Computed values

rhodium thermal ALD on the Rh(111) surface by alternating Rh(CH₂CHCH₂)₃ and HCOOH pulses, doses: 10 Pa for 2 s then 100 Pa for 10 s, with 5 s purges / a mean-field microkinetic model on rev-vdW-DF2 (worse than guessing on published processes) (remark: this model missed its lab check; the model has no sink for the precursor's carbon, so any that stays limits growth; no growth of Rh, with solid C favoured; that may be false, as this functional puts deposition too far uphill) / net growth per cycle (GPC) of Rh at 100 °C 0.00 atoms/nm² / net growth per cycle (GPC) of Rh at 200 °C 0.00 atoms/nm² / net growth per cycle (GPC) of Rh at 300 °C 0.025 atoms/nm²